Calculated properties

[HSE06] Mg5Pd4In4 in I4/m, (101) surface, 9.9 Å film: calculated Eg = 0.00 eV
[LDA] YInI6 in C2, freestanding sheet, thickness of 3 layers: calculated Eg = 1.54 eV